Calculated properties

[DFT (r2SCAN)] GaAlCo4La4 (C2), fixed La4Ru4AlGa cell: N(E) within ~0.2 eV of EF = 0.800 states/eV per atom
[r2SCAN+SOC] Ti3Y5N8 (R-3m), uniaxial strain ε = +1.6% along [1-100]: N(E) within ~0.4 eV of EF = 0.284 states/eV per atom
[DFT (r2SCAN)] Cu4Ti (I4/m), under biaxial strain of +1.5% in the (001) plane: perpendicular strain ε⊥ along the (001) normal = -2.397 %
[DFT (PBEsol)] Al2CuPtTi2 (P-6m2): volume per atom = 15 Å^3/atom
[DFT (r2SCAN)] GaMgSiN3 (Cc), under biaxial strain of +1% in the (001) plane: directionally averaged hole effective mass (harmonic mean) = 1.303 m₀, strain energy = 2.600 meV/atom, average in-plane normal stress (+ tensile, − compressive) = 4.030 GPa
[DD-PBE0] ScAg2NaCl6 (R3): computed smallest valence-to-conduction band gap at the same k-point = 5.081 eV
[DFT-LDA] SnZnY2N4 (Pm) (remark: doubtful: it includes the strain energy of another functional's geometry): formation enthalpy = -0.9 eV/atom
[PET-OMat-S (machine-learned potential)] PtBa3O4 (R-3c): volume per atom = 20 Å^3/atom
[PBEsol+DMFT] Co2Pt2Cu3 (C2/m), +1.5% biaxial strain in the (001) plane: highest long-lived on-site d-electron moment in the paramagnetic (PM) phase = 1.455 μB, maximum equal-time d-shell moment = 1.808 μB, quasiparticle mass enhancement factor m*/mb = 5.344
[rVV10] In2ZnRh4Fe (P4/mmm): second-order elastic constant C13 = 133.1 GPa, second-order elastic constant C33 = 221.9 GPa, second-order elastic constant C44 = 80.20 GPa, largest local magnetic moment (spin contribution) = 3.261 μB, MAE (positive for easy axis) = -0.015 meV/atom, uniaxial magnetocrystalline anisotropy constant Ku (positive for easy axis) = -0.151 MJ/m³
[hybrid DFT (HSE06)] SnCoIrMn (F-43m): minimum optical phonon frequency ω_min at the Γ point (imaginary modes negative) = 156.1 cm^-1
[GAM] MoCoCaSrO6 (P4_2/m): magnetic moment per atom = 0.3 μB/atom
[PET-MAD-S 1.6 (machine-learned potential)] Cu2MgSrAs2 (P-3m1): formation enthalpy = -0.7 eV/atom
[rVV10] V2S5 (Pmmn): effective mass of electrons = 1.17 m₀
[DFT (r2SCAN)] Zn2CaO3 (I-4m2): volume per atom = 14 Å^3/atom
[BEEF-vdW] CuIr6Ti5 (Immm), fixed Ti5Co6Cu cell: N(E) within ~0.4 eV of EF = 0.668 states/eV per atom
[DFT (r2SCAN)] BiGa3Te2 (I4/mmm): density = 7.295 g cm⁻³, average nearest-neighbor distance = 2.883 Å, a = 4.171 Å, cell parameter along the c axis = 17.62 Å, mean distance d_avg of the 6 nearest atoms from the Ga site = 2.945 Å
[DFT (PBEsol)] InBa8N4 (R-3m), fixed Sr8InN4 cell: computed energy gap = 0.0 eV
[SevenNet-0 (machine-learned potential)] LaBiAl2O6 (P4/mmm): second-order elastic constant C44 = 121.5 GPa, VRH Poisson's ratio = 0.269, longitudinal sound speed in the polycrystalline material = 6.725 km s⁻¹, polycrystalline transverse sound velocity = 3.783 km s⁻¹, ΘD (elastic) = 564.4 K
[PET-OMat-S (machine-learned potential)] Al7FeNb2Ti2 (Imm2): compression modulus = 120 GPa
[DFT (r2SCAN)] Ga2Al2N3P (Cm), -2% uniaxial strain along [001]: a = 12.26 Å, lattice constant b = 3.339 Å, cell parameter along the c axis = 5.623 Å, density = 4.306 g cm⁻³, average nearest-neighbor distance = 1.974 Å, shortest N–neighbor distance in the first coordination shell = 1.919 Å
[SCAN] SnHgPb2TeSe3 (Pm), under 3 GPa: N(E) within ~0.2 eV of EF = 0.168 states/eV per atom
[DFT (r2SCAN)] Ni2W (Cmcm): a = 2.604 Å, lattice constant b = 13.43 Å, cell parameter along the c axis = 4.171 Å, density = 13.71 g cm⁻³, average nearest-neighbor distance = 2.524 Å, shortest W–neighbor distance in the first coordination shell = 2.525 Å
[DFT (PBEsol)] PtPd4Ag3Au (Imm2): N(E) within ~0.2 eV of EF = 0.563 states/eV per atom